Calculated properties

| formula | system | theory | remark | segregation energy relative to the equivalent site in bulk MoSi2 (negative if bound), most stable site [eV] |
|---|---|---|---|---|
| substitutional Ru on the Mo site at the (112)[1-10] symmetric tilt grain boundary of C11b MoSi2 | GB solute coverage = 1.22 atoms nm⁻² | RPBE | not checked against measurements | -0.31 |